Simulation summary

## Cl interstitial in amorphous In-Zn-O (In:Zn = 1:2)
DD-PBE0 results
remark: a learned potential made the glass; not checked against measurements; a lower hop is often missed; one hop doesn't show how mobile it is; the sites that gave a value needn't be typical
standard deviation over sites of the lowest single-hop barrier (charge -1, Cl moves to another place): 0.23 eV

## non-crystalline In-Zn oxide of metal composition In:Zn = 1:3, O atom (bonded to 1 In and 2 Zn; 2.84 Å from the defect) at interstitial H (charge -1; as H on metal; nearest metals Zn at 1.6 Å, Zn at 2.4 Å, Zn at 2.4 Å, Zn at 2.7 Å and Zn at 3.2 Å)
DFT-r2SCAN results
remark: such values missed their lab check; a learned potential made the glass; usually not the lowest form at this charge; includes a lasting rearrangement of the glass
quadrupole coupling C_Q of ¹⁷O: 4.40 MHz
field-gradient asymmetry η: 0.80

## nickel monosilicide (NiSi) (space group Pnma), substrate-free layer, 1.11 nm thick, parallel to the (001) plane, 16 atomic layers, both faces Si-terminated and cut 0.59 Å above the next Ni layer, with 5.9 H atoms/nm² adsorbed in an ordered layer on the top face, 300 K, current along [100]
RPBE on rescaled r2SCAN geometries results
remark: not checked against measurements
ballistic conductance per width: 5.30 G₀/nm
ballistic conductance per cross-sectional area: 0.363 ×10¹⁵ S/m²
ratio to the bulk's ballistic conductance per area: 0.569
ratio to the bulk's conductivity (at the same constant relaxation time): 0.297
ratio to the clean film's ballistic conductance (along the same crystal direction): 0.890

## GeSe (amorphous), reaction Ge-Ge + H2 → Ge-H + H-Ge of one molecule with one Ge-Ge bond, mean over 3 typical bonds
PBE0-D3(BJ) on r2SCAN+rVV10 geometries results
remark: barely checked against measurements; a learned potential made the glass; probably about 0.2 eV too low, to judge by coupled cluster on molecules; many such bonds gave no path; a higher saddle may lie on the way; at some sites it includes a lasting rearrangement of the glass
transition-state energy (relative to the free gas and the empty glass): 1.42 eV

## additional S atom in a-Ru50Ta50, in one cell, at the highest saddle of the easiest endless path, with nearby atoms Ru 2.15, Ru 2.21, Ta 2.37, Ru 2.38, Ta 2.52, Ta 2.55, Ta 2.71 Å away, without zero-point energy
PBEsol on rescaled r2SCAN geometries results
remark: not checked against measurements; the chain of hops may not join up in DFT; for H in metallic glasses such barriers are mostly above the measured ones; a learned potential made the glass
activation energy of permeation (per atom, from triplet S2 gas): -0.20 eV
activation energy of diffusion: 2.16 eV

## Al2Y (space group Fd-3m), complex formed by an interstitial N atom and an Al-site vacancy
DFT-PBEsol results
remark: not checked against measurements
formation energy relative to that of N's most stable site (extreme Al-rich limit, where a native defect costs no energy): 2.19 eV
formation energy relative to that of N's most stable site (extreme Y-rich limit, where a native defect costs no energy): 1.00 eV
formation energy relative to that of N's most stable site (chemical potentials midway between their two extremes): 1.59 eV

## reaction Ru(C6H6)(chd)* → Ru(chd)* + C6H6* on Ru(10-15) precovered with 1.2 chd per nm², 1.69 nm² cell, chd: 1,3-cyclohexadiene
harmonic transition-state theory on rev-vdW-DF2 results
remark: this method missed its lab check on clean surfaces' barriers; an adsorbate's ring lies on the surface, and has nearly left its metal; DFT didn't follow the whole path; may be too fast, as any rise to the separated fragments isn't counted
log10 of the forward rate constant in s⁻¹ (200 °C): 10.4
log10 of the forward rate constant in s⁻¹ (300 °C): 10.8
log10 of the forward rate constant in s⁻¹ (400 °C): 11.1

## the aqueous cleavage of the Si-N bond of Si(OH)3-NHSiH3 (a cluster model of silicon nitride) by OH⁻, 2 further explicit waters, etchant at 1 mol/L, associative path
PBE0-D3(BJ)/SMD//B3LYP-D4 results
remark: this method missed its lab check; in ωB97M-V/SMD it lies below a neighboring minimum, so is no barrier from that side
Gibbs energy of the third transition state relative to the separated reactants (Si-N breaks and H transfer, 25 °C): 27.3 kJ/mol

## the gas-phase oxygen transfer CoCl2 + N2O → CoOCl2 + N2
ωB97X-D3(BJ) results
Co-O distance (new bond in the first product): 1.56 Å
Co-O Mayer bond order (new bond in the first product): 1.85
Hirshfeld charge on the Co in the first product: 0.41 e

## 4H-silicon carbide, complex formed by an Al dopant on a Si site and a vanadium dopant on a Si site, 4H polytype, charge -1, spin 1/2, on the hexagonal site of Si and the quasi-cubic site of Si, about Cs symmetry, nucleus: C with 3 Si at 1.86 to 1.88 Å and 1 V at 1.98 Å, 1.98 Å from the atom with the most spin
PBEsol on HSE06 geometries results
isotropic ¹³C hyperfine coupling a: -14.5 MHz
axial ¹³C hyperfine coupling b (A∥ = a + 2b): -0.99 MHz
net spin on the atom (in its Voronoi cell): 0.002 electrons

## single Pd adatom on 1L-WSe2
r2SCAN+rVV10 results
distance to the nearest Se atom (at the easiest hop's saddle): 2.44 Å
height above the clean surface's outermost atom (at the easiest hop's saddle): 1.79 Å
Bader charge (at the easiest hop's saddle): 0.06 e
magnitude of its Hirshfeld spin moment (at the easiest hop's saddle): 0.00 μB

## t-HfO2 (100) slab in vacuum (P42/nmc, 8 cation layers), indexed on a 3.6 × 3.6 × 5.2 Å cell, with 1 × (O replaced by 2 F) on each face per 37 Å² cell
r2SCAN+rVV10 results
remark: not checked against measurements; it may have no barrier to the lower form; only metastable
energy above the lowest structure found for this film: 42 meV per cation
magnitude of the difference between its faces' vacuum levels: 0.00 eV